{"formula": "O vacancy with added H near the amorphous HfO2/amorphous In3GaZn2O8 interface", "case": "z = 2.9 Å into amorphous In3GaZn2O8, with z = 0 at interface 1", "xc": "HISS", "remark": "one site in one model; includes a wider rearrangement of the stack; a lower structure may be missing; the passivant doesn't stay bonded at the defect; its depth differs with its charge; not checked against measurements", "energy required to remove the H atom to a free atom, with the Fermi level at the VBM of amorphous In3GaZn2O8 [eV]": 5.42, "energy released on binding a free H atom, with the Fermi level at mid-gap of amorphous In3GaZn2O8 [eV]": 3.83}
{"formula": "Ga1 In1 O4 Zn1", "sg": "R3m, #160", "case": "Fe-on-Ga substitution", "xc": "DD-RSH-CAM", "remark": "less sure for a partly filled d or f shell; the host's gap may be too wide; this method missed its lab check", "(+/0) donor level above the valence band [eV]": 1.24, "(+/0) donor level below the conduction band [eV]": 3.23}
{"formula": "isolated neutral Te–Os atom pair", "case": "lowest state found, E(AB) − E(A) − E(B)", "xc": "scalar-relativistic Hartree-Fock", "remark": "not checked against measurements", "E_int at R = 0.4 Å [eV]": 8526.8, "E_int at R = 0.45 Å [eV]": 5921.6, "E_int at R = 0.5 Å [eV]": 4252.9, "E_int at R = 0.6 Å [eV]": 2356.7, "E_int at R = 0.7 Å [eV]": 1359.5, "E_int at R = 0.8 Å [eV]": 807.8}
{"formula": "low-cristobalite SiO2(101) with 4.9 single silanol groups per square nanometre", "case": "reaction O-H* + SiMe2(NMe2)2 → O-SiMe(NMe2)2* + CH4 (first ligand exchange), surface cell area 1.63 nm²", "xc": "HSE06-D3(BJ)//r2SCAN+rVV10", "remark": "not checked against measurements", "energy of adsorption before reaction, with negative values for bound states [eV]": -0.99, "energy change on going from the separated reactants to the separated products [eV]": -1.96, "energy of reaction from isolated reactants to isolated products, at the best site identified [eV]": -2.09, "E(adsorbed products) − E(separated reactants), before desorption [eV]": -2.14, "energy of desorption of the gaseous product [eV]": 0.18}
{"formula": "the gas-phase reaction PBr3 + NH3 → PBr2(NH2) + HBr", "xc": "ωB97M-V//PBE0-D3(BJ)", "remark": "not checked against measurements; the barrier from the reactants' complex may be much higher", "enthalpy of activation at 298 K (one step, relative to separated reactants) [kJ mol⁻¹]": 26.1, "single-step activation free energy from separated reactants at 298 K and 1 bar [kJ mol⁻¹]": 69, "single-step activation free energy from separated reactants at 500 K and 1 bar [kJ mol⁻¹]": 99, "single-step activation free energy from separated reactants at 700 K and 1 bar [kJ mol⁻¹]": 129}
{"formula": "wurtzite-structure Zn0.67Mg0.33O with 12.5% cation-site occupancy by gallium and 6.25% charge-compensating metal-site vacancies", "case": "no applied stress, one SQS realization with cell contents Zn23Mg16Ga6O48", "xc": "LDA", "remark": "not checked against measurements", "static dielectric constant perpendicular to c at fixed strain": 7.47, "c-axis static dielectric constant, strain-clamped": 10.29}
{"formula": "clean NiSi(010) (Pnma setting, b the shortest axis)", "case": "N atom (bonded to 2 C and Si) of intact adsorbed SiH2(NMe2)2, at a coverage of 0.89/nm²", "xc": "r2SCAN ΔSCF on r2SCAN+rVV10 geometries", "remark": "its lab check passed, but had no case like this; the thin slab distorts; the surface is metastable, as it has a lower form; the hole is probably overscreened in this small cell", "binding energy of the N 1s photoemission line (zero at the Fermi level, calibrated using one measured line) [eV]": 399.16}
{"formula": "Be-substituted wurtzite ZnO (25% cation-site substitution)", "case": "(0001) film, biaxial strain ε = +3%, one quasi-random cation arrangement in a Zn36Be12O48 cell", "xc": "r2SCAN+rVV10", "remark": "not checked against measurements", "lattice parameter a [Å]": 3.181, "cell length c [Å]": 4.832}
{"formula": "(Gd_Hf, V_O) defect pair at the 180° domain wall parallel to (010) in the polar orthorhombic Pca2₁ phase of Hf0.5Zr0.5O2", "case": "with the tetragonal pattern reversed and the polar layers in register, which is locally Pbca, cations ordered in planes that alternate along c, charge +1, defect at (0, 0, 0) and (0.25, -0.25, -0.25) of the non-polar parent's cell, 3-fold O site, one defect per 53 Å² of wall", "xc": "r2SCAN on r2SCAN+rVV10 geometries", "remark": "not checked against measurements; the defect partly reverses its neighbours; the defect changes its form as the wall passes; the defect's form is only metastable; uncorrected for its images' field, which can attract the wall", "absolute energy difference between the two domains [eV]": 0.235}
{"formula": "reaction AlI* → Al* + I* on Al/Ni-terminated NiAl(110) precovered with 10.7 O per nm²", "case": "0.94 nm² surface supercell", "xc": "optB88-vdW//rev-vdW-DF2", "remark": "this method puts whole depositions too far uphill; the surface itself rearranges", "reaction energy with each species adsorbed separately [eV]": 1.19}
{"formula": "gas-phase dissociative electron attachment e⁻ + ZnCl(NEt2) → ZnCl⁻ + NEt2", "xc": "B2GP-PLYP-D3(BJ)//ωB97X-D3(BJ)", "remark": "not checked against measurements", "0 K thermochemical threshold energy [eV]": 0.90}
{"formula": "freestanding (001)-oriented monoclinic HfO2 (P21/c) thin film with a thickness of 6 cation layers", "case": "HF uptake: 1 per 26 Å² per face", "xc": "LDA on r2SCAN+rVV10 geometries", "remark": "not checked against measurements; sensitive to the arrangement of H", "absolute vacuum-level difference between the two surfaces [eV]": 0.00}
{"formula": "freestanding (100)-oriented monoclinic ZrO2 (P21/c) thin film with a thickness of 6 cation layers", "case": "1 O per face in a 28 Å² surface unit cell, each replaced with 2 Cl", "xc": "r2SCAN on r2SCAN+rVV10 geometries", "remark": "not checked against measurements", "specific surface energy (mean of both faces, relative to the crystal and free HCl and H2O at 0 K) [J m⁻²]": 0.9, "energy measured from bulk monoclinic (P21/c) and reservoirs of free HCl and H2O at 0 K [meV per cation]": 269.2, "energy of the exchange reaction between the bare film and HCl, evolving H2O, per O replaced by 2 Cl (negative if exothermic) [eV]": -1.377, "absolute vacuum-level difference between the two surfaces [eV]": 0.00}
{"formula": "formation of Al(SiCl3)(CH3)2 from Al(CH3)2Cl and SiCl2 via gas-phase insertion", "xc": "PBE0-D3(BJ)//ωB97X-D3(BJ)", "molar reaction enthalpy Δ_rH at T = 298 K [kJ mol⁻¹]": -90.8}
{"formula": "amorphous Al2O3 surface bearing 7.2 OH groups per nm²", "case": "tricarbonyl(trimethylenemethane)ruthenium adsorbed on a full inhibitor layer of ethanol (bound by EtOH + OH* → C2H5O* + H2O; 5.4 per nm²), supercell area 1.11 nm², p_gas = 10 Pa", "xc": "transition-state theory on ωB97M-V//r2SCAN+rVV10", "remark": "not checked against measurements; one patch of a glass that a learned potential made; the slab has a lower form; with estimated vibrations", "common logarithm of the fraction of sites occupied by the intact molecule at equilibrium at 250 °C, disregarding reactions": -8.2}
{"formula": "diamond cubic Si", "sg": "Fd-3m", "case": "interstitial C, neutral, 1e20 defects/cm³", "xc": "HSE06 (partly with r2SCAN force constants) + T-matrix and Boltzmann transport", "remark": "the same calculation in r2SCAN missed its lab check; rough, as its electronic state depends on the k-points; rough, as an atom is too loosely held to be harmonic", "phonon thermal conductivity at 300 K including only the defect's force-constant perturbation and not its mass [W/mK]": 70.8}
{"formula": "CHCH2OH(ads) → CCH2OH(ads) + H(ads) on the Ir(111) surface", "xc": "rev-vdW-DF2", "remark": "not checked against measurements", "reaction energy with each species adsorbed separately [eV]": -0.43}
{"formula": "NbBr5 + Zn(C2H5)2 → Nb(C2H5)Br4 + Zn(C2H5)Br (gas-phase ligand exchange)", "xc": "ωB97X-D3(BJ)", "d(Nb–C) of the new bond in the first product [Å]": 2.14, "Nb-C Mayer BO (bond formed, product 1)": 1.10, "q_Nb (Hirshfeld, product 1) [e]": 0.65, "interatomic distance R(Zn-Br) of the newly created bond in the second product [Å]": 2.24, "second-product Mayer bond order for the newly created Zn–Br bond": 1.04, "Hirshfeld charge at the Zn center of the second product [e]": 0.48}
{"formula": "a single Cu adatom at an A step (with a square microfacet), with Si in every second site of its edge, of Cu(111)", "xc": "transition-state theory on r2SCAN+rVV10", "remark": "this method missed its lab check on barriers; the added element's arrangement is assumed", "Γ_edge per path for hops along the step foot at 25 °C [s⁻¹]": 160000, "Γ_edge per path for hops along the step foot at 100 °C [s⁻¹]": 4.8e+06, "Γ_edge per path for hops along the step foot at 250 °C [s⁻¹]": 2.4e+08, "Γ_edge per path for hops along the step foot at 400 °C [s⁻¹]": 2.1e+09}
{"formula": "gaseous TaH2Cl", "case": "name: chlorodihydridotantalum", "xc": "ωB97M-V//ωB97X-D3(BJ)", "Ta 5d AO contribution to the ionized MO (vertical ionization) [%]": 97, "√⟨r²⟩ of the orbital emptied upon vertical ionization [Å]": 1.3}
{"formula": "bond scission in MoF2* yielding MoF* + F* on hexagonal MoSi2(10-11) terminated by Si atoms", "xc": "RPBE//rev-vdW-DF2", "remark": "this method puts whole depositions too far uphill", "reaction energy with each species adsorbed separately [eV]": -0.66}
{"formula": "a Si dangling bond (backed by three O) near the interface of SiO2 on Si(001) (model 3)", "case": "3.6 Å into the amorphous SiO2 from interface 2, total charge 0, reaction: Si• + H2 → Si-H + H", "xc": "r2SCAN+rVV10", "remark": "one path at one site in one model; the same calculation in HSE06 missed its lab check", "energy change from the isolated neutral dangling bond and gaseous H2 to the initial state [eV]": -0.10, "relative energy of the transition state (zero: separated neutral dangling bond and H2 gas molecule) [eV]": 0.37, "final-state energy relative to the isolated neutral dangling bond and gas-phase H2 [eV]": 0.29, "reaction energy at infinite separation of reactants and products [eV]": 0.42}
{"formula": "gas-phase ion-pair formation e⁻ + HfPh(OMe)3 → HfPh(OMe)2⁺ (rearranged) + OCH3⁻ + e⁻", "xc": "r2SCAN-D4//ωB97X-D3(BJ)", "remark": "not checked against measurements", "0 K thermochemical threshold energy [eV]": 9.34}
{"formula": "three-Ga-backed N dangling-bond trap near Si3N4 on polar-face GaN", "case": "interface 2 (Si3N4 on N-polar GaN(000-1)), 1.1 Å into the GaN", "xc": "HSE06", "remark": "one site in one model", "net spin magnetic moment in charge state -1 [Bohr magnetons]": 0.00, "shortest interatomic distance from the N atom to a bonded neighbour, Ga, charge state -1 [Å]": 1.842, "IAO charge of the N atom, charge state -1 [e]": -0.93}